DFT results

bare Mo(110), surface Mo atom (bonded to 10 Mo, and to Mo and Cl of the adsorbate; level with the adsorbate-free surface's top heavy atom) beside intact adsorbed MoO2Cl2, coverage 0.89 per nm² / PBEsol ΔSCF on r2SCAN+rVV10 geometries (remark: its lab check passed, but had no case like this; partly dissociated, with a bond stretched by over 18%; at best metastable, as a reacted form is lower) / Fermi-referenced Mo 3d5/2 XPS binding energy calibrated to a single measured peak: 227.57 eV / Mo 3d5/2 relative binding energy (substrate line set to zero): -0.32 eV